DFT results

- interstitial B atom beneath the Ir(100) surface, 1.7 × 10¹⁴ B atoms/cm², most stable position in the 2.15–4.3 Å depth range: rev-vdW-DF2 (remark: the real surface reconstructs, unlike this one) lowest of the three B normal-mode frequencies in a rigid host 625 cm⁻¹, ν_mid(B) (middle of 3 modes, fixed host) 695 cm⁻¹, highest of the three B normal-mode frequencies in a rigid host 697 cm⁻¹